First-principles data

Q: What does HSE06@PBE give for Mg8S3Se3Te2 (space group P3m1)?
A: The calculated smallest direct gap is 2.278 eV.

Task: estimate the GLLB-SC result for rhombohedral cesium tribromogermanate (space group R3m).
Answer: calculated smallest direct gap 2.531 eV

Q: What does r2SCAN give for GaIn₃S₆ (space group R3) (biaxially strained by +3% in the (0001) plane)?
A: The calculated smallest direct gap is 0.834 eV.

Q: What does PBE+D3(BJ) give for TiSnS4 (space group P3m1)?
A: The calculated smallest direct gap is 0.575 eV.

Task: estimate the LDA result for NbAlPb₂O₆ (space group P4/mmm) (biaxially strained by +2.4% in the (110) plane).
Answer: calculated smallest direct gap 0.930 eV

Q: What does SCAN give for KScSiO4 (space group P63) (on the lattice of KAlSiO4)?
A: The calculated smallest direct gap is 5.003 eV.

Task: estimate the HSE06@PBE result for Cs3RbClI3 (space group R-3m) (+1% biaxial strain in the (10-10) plane).
Answer: calculated smallest direct gap 4.681 eV

Task: estimate the HSE06 result for Sn₃ZrS₈ (space group Pm).
Answer: calculated smallest direct gap 1.518 eV